First-principles data

Mg2CoRhAs2 (space group Ibam, No. 72) by r²SCAN → C44 47.7 GPa, C55 57.7 GPa, C66 47.0 GPa